First-principles data

Q: What does ωB97M-V//ωB97X-D3(BJ) give for the gas-phase dissociation Co(CO)(NO)(CNMe)⁻ → Co(CO)(NO) + CNMe⁻ (as loosely held pieces) (CNMe: methyl isocyanide) (remark: not checked against measurements; the double hybrid and the other functionals disagree; spin-contaminated)?
A: The ΔE of dissociation at 0 K is 2.67 eV.

Task: estimate the ωB97M-V//ωB97X-D3(BJ) result for the gas-phase dissociation Ru(CO)3(thf)⁺ → Ru(CO)2(thf)⁺ + CO (thf: tetrahydrofuran) (remark: not checked against measurements; far from the other functionals).
Answer: ΔE of dissociation at 0 K 1.38 eV

Task: estimate the ωB97M-V//ωB97X-D3(BJ) result for the gas-phase dissociation TiCpCl3⁺ → TiCpCl2⁺ + Cl (remark: not checked against measurements).
Answer: ΔE of dissociation at 0 K 1.96 eV

Task: estimate the ωB97M-V//ωB97X-D3(BJ) result for the gas-phase dissociation AsOBr3⁺ → AsOBr2⁺ (rearranged) + Br (remark: not checked against measurements).
Answer: ΔE of dissociation at 0 K 0.88 eV

Q: What does ωB97M-V//ωB97X-D3(BJ) give for the gas-phase dissociation SnH2(C2H4)⁺ → SnH2⁺ (as loosely held pieces) + C2H4 (remark: not checked against measurements)?
A: The ΔE of dissociation at 0 K is 0.55 eV.

Q: What does ωB97M-V//ωB97X-D3(BJ) give for the gas-phase dissociation W(CO)3(PH3)⁻ → W(CO)2(PH3)⁻ + CO (remark: not checked against measurements)?
A: The ΔE of dissociation at 0 K is 2.32 eV.

Task: estimate the ωB97M-V//ωB97X-D3(BJ) result for the unimolecular decomposition CF3COOH⁻ → F + CF2C(O)OH⁻ in vacuum (parent molecule: trifluoroacetic acid) (remark: not checked against measurements; the ion is at best metastable).
Answer: ΔE of dissociation at 0 K 3.26 eV

Q: What does ωB97M-V//ωB97X-D3(BJ) give for the gas-phase dissociation RuCl3(NH2)⁺ → RuCl3⁺ + NH2 (remark: not checked against measurements)?
A: The ΔE of dissociation at 0 K is 3.05 eV.

Q: What does ωB97M-V//ωB97X-D3(BJ) give for loss of Cl⁺ from gas-phase ZrCl3(O2CH)⁺ leaving neutral ZrCl2(O2CH) (remark: not checked against measurements)?
A: The ΔE of dissociation at 0 K is 7.07 eV.

Task: estimate the ωB97M-V//ωB97X-D3(BJ) result for the gas-phase dissociation MoOCl(OEt)⁺ → MoCl(OEt) + O⁺ (remark: not checked against measurements).
Answer: ΔE of dissociation at 0 K 12.22 eV

Q: What does ωB97M-V//ωB97X-D3(BJ) give for C2H4⁺ formation by elimination of neutral Ru(CO) from gas-phase Ru(C2H4)(CO)⁺ (remark: not checked against measurements; unsure, as CCSD(T) disagrees)?
A: The ΔE of dissociation at 0 K is 4.74 eV.

Q: What does ωB97M-V//ωB97X-D3(BJ) give for Ir(CO)2⁺ formation from gaseous IrBr(CO)2⁺ by neutral loss of Br (remark: not checked against measurements; a ground state's spin is unsure)?
A: The ΔE of dissociation at 0 K is 2.51 eV.

Task: estimate the ωB97M-V//ωB97X-D3(BJ) result for the unimolecular decomposition SnH2(AsH3)⁻ → H + SnH(AsH3)⁻ in vacuum (remark: not checked against measurements).
Answer: ΔE of dissociation at 0 K 2.64 eV

Task: estimate the ωB97M-V//ωB97X-D3(BJ) result for the gas-phase dissociation InMe2(CH2tBu)⁻ → InMe2 + CH2tBu⁻ (remark: not checked against measurements).
Answer: ΔE of dissociation at 0 K 2.81 eV

Q: What does ωB97M-V//ωB97X-D3(BJ) give for loss of CH2I from gas-phase CF3CH2I⁺ to form CF3⁺ (parent molecule: 1,1,1-trifluoro-2-iodoethane) (remark: not checked against measurements)?
A: The ΔE of dissociation at 0 K is 3.34 eV.

Task: estimate the ωB97M-V//ωB97X-D3(BJ) result for the gas-phase dissociation Ru(CO)(N2)⁺ → Ru(N2) + CO⁺ (remark: not checked against measurements).
Answer: ΔE of dissociation at 0 K 9.04 eV